At the r2SCAN level, Na6PbO5 in I4mm shows a frequency of the most intense IR-active phonon of 491 cm^-1, a maximum IR mode intensity of 1209 km/mol, a ΣI_IR of 4204 km/mol and a highest infrared-active longitudinal optical mode frequency of 566 cm^-1.
According to r2SCAN+rVV10 and r2SCAN, BaCu2SnSeS3 in P1 has a frequency of the most intense IR-active phonon of 299 cm^-1, a maximum IR mode intensity of 258 km/mol, a ΣI_IR of 1433 km/mol and a highest infrared-active longitudinal optical mode frequency of 375 cm^-1.
At the r2SCAN+U and HSE06 level, AlMoO3 in P21/m shows a frequency of the most intense IR-active phonon of 486 cm^-1, a maximum IR mode intensity of 1133 km/mol, a ΣI_IR of 3847 km/mol and a highest infrared-active longitudinal optical mode frequency of 915 cm^-1.
According to r2SCAN+rVV10 and r2SCAN, MgCd4S5 in R3m has a frequency of the most intense IR-active phonon of 239 cm^-1, a maximum IR mode intensity of 1410 km/mol, a ΣI_IR of 2990 km/mol and a highest infrared-active longitudinal optical mode frequency of 394 cm^-1.
According to r2SCAN, CdSiN2 in Pna21 has a frequency of the most intense IR-active phonon of 881 cm^-1, a maximum IR mode intensity of 671 km/mol, a ΣI_IR of 4530 km/mol and a highest infrared-active longitudinal optical mode frequency of 1018 cm^-1.
At the r2SCAN level, CaBi6O4(PO4)4 in P-1 shows a frequency of the most intense IR-active phonon of 978 cm^-1, a maximum IR mode intensity of 4551 km/mol, a ΣI_IR of 31076 km/mol and a highest infrared-active longitudinal optical mode frequency of 1119 cm^-1.
At the r2SCAN level, CuRhSnS4 in Imma shows a frequency of the most intense IR-active phonon of 267 cm^-1, a maximum IR mode intensity of 159 km/mol, a ΣI_IR of 946 km/mol and a highest infrared-active longitudinal optical mode frequency of 386 cm^-1.
At the r2SCAN+U and HSE06 level, Na6MnO4 in P63mc shows a frequency of the most intense IR-active phonon of 442 cm^-1, a maximum IR mode intensity of 737 km/mol, a ΣI_IR of 3505 km/mol and a highest infrared-active longitudinal optical mode frequency of 562 cm^-1.
At the r2SCAN+rVV10 and HSE06 level, GdOBr in P4/nmm shows a frequency of the most intense IR-active phonon of 356 cm^-1, a maximum IR mode intensity of 1218 km/mol, a ΣI_IR of 1661 km/mol and a highest infrared-active longitudinal optical mode frequency of 576 cm^-1.
According to r2SCAN+rVV10 and r2SCAN, ZnInAlTe3Se in P1 has a frequency of the most intense IR-active phonon of 305 cm^-1, a maximum IR mode intensity of 285 km/mol, a ΣI_IR of 1480 km/mol and a highest infrared-active longitudinal optical mode frequency of 350 cm^-1.
At the r2SCAN+rVV10 and r2SCAN level, GaSb shows a frequency of the most intense IR-active phonon of 227 cm^-1, a maximum IR mode intensity of 190 km/mol, a ΣI_IR of 190 km/mol and a highest infrared-active longitudinal optical mode frequency of 235 cm^-1. Experimentally, it has a zone-centre LO phonon of 233 cm⁻¹ (sphalerite, 298 K).
At the r2SCAN+rVV10 and r2SCAN level, Bi2Sb2Te3Se3 in R3m shows a frequency of the most intense IR-active phonon of 73 cm^-1, a maximum IR mode intensity of 5313 km/mol, a ΣI_IR of 6082 km/mol and a highest infrared-active longitudinal optical mode frequency of 185 cm^-1.
At the PBEsol+U level, Nb3O5 in Cc shows a frequency of the most intense IR-active phonon of 508 cm^-1, a maximum IR mode intensity of 1455 km/mol, a ΣI_IR of 8467 km/mol and a highest infrared-active longitudinal optical mode frequency of 793 cm^-1.
According to r2SCAN, SrGa2S4 in Fddd has a frequency of the most intense IR-active phonon of 335 cm^-1, a maximum IR mode intensity of 230 km/mol, a ΣI_IR of 2207 km/mol and a highest infrared-active longitudinal optical mode frequency of 407 cm^-1.
At the r2SCAN+rVV10 and r2SCAN level, BaYAgTe3 in Cmcm shows a frequency of the most intense IR-active phonon of 118 cm^-1, a maximum IR mode intensity of 371 km/mol, a ΣI_IR of 1119 km/mol and a highest infrared-active longitudinal optical mode frequency of 180 cm^-1.
According to PBEsol+U, CaIr2O6 in P-31m has a frequency of the most intense IR-active phonon of 581 cm^-1, a maximum IR mode intensity of 2185 km/mol, a ΣI_IR of 5815 km/mol and a highest infrared-active longitudinal optical mode frequency of 607 cm^-1.
According to r2SCAN+U and HSE06, fairfieldite (Ca2Mn(PO4)2·2H2O) has a frequency of the most intense IR-active phonon of 3068 cm^-1, a maximum IR mode intensity of 4611 km/mol, a ΣI_IR of 17942 km/mol and a highest infrared-active longitudinal optical mode frequency of 3295 cm^-1.
At the r2SCAN+U and HSE06 level, CrF3 in P4/mbm shows a frequency of the most intense IR-active phonon of 541 cm^-1, a maximum IR mode intensity of 1080 km/mol, a ΣI_IR of 1909 km/mol and a highest infrared-active longitudinal optical mode frequency of 748 cm^-1.
At the r2SCAN level, AgPS2 in C2/c shows a frequency of the most intense IR-active phonon of 385 cm^-1, a maximum IR mode intensity of 290 km/mol, a ΣI_IR of 867 km/mol and a highest infrared-active longitudinal optical mode frequency of 500 cm^-1.
According to r2SCAN+rVV10 and r2SCAN, Sb2F7 in P21/m has a frequency of the most intense IR-active phonon of 451 cm^-1, a maximum IR mode intensity of 537 km/mol, a ΣI_IR of 3122 km/mol and a highest infrared-active longitudinal optical mode frequency of 686 cm^-1.
At the r2SCAN level, NaVO2F2 in P21 shows a frequency of the most intense IR-active phonon of 583 cm^-1, a maximum IR mode intensity of 1866 km/mol, a ΣI_IR of 4851 km/mol and a highest infrared-active longitudinal optical mode frequency of 1095 cm^-1.
According to r2SCAN+U and HSE06, GdCrO4 in I4122 has a frequency of the most intense IR-active phonon of 750 cm^-1, a maximum IR mode intensity of 2203 km/mol, a ΣI_IR of 5992 km/mol and a highest infrared-active longitudinal optical mode frequency of 939 cm^-1.
At the r2SCAN level, Sr4O(SeO3)Se2 in Pm shows a frequency of the most intense IR-active phonon of 661 cm^-1, a maximum IR mode intensity of 899 km/mol, a ΣI_IR of 5472 km/mol and a highest infrared-active longitudinal optical mode frequency of 732 cm^-1.
According to r2SCAN, YAlTeO6 in P-31c has a frequency of the most intense IR-active phonon of 535 cm^-1, a maximum IR mode intensity of 2326 km/mol, a ΣI_IR of 6887 km/mol and a highest infrared-active longitudinal optical mode frequency of 792 cm^-1.